Q: What does rVV10 give for an atomically thin sheet of Sn₂Mo₂S₅Se₃ (space group Cm) (2-layer-thick film) (remark: doubtful)?
A: The EA is 5.2 eV.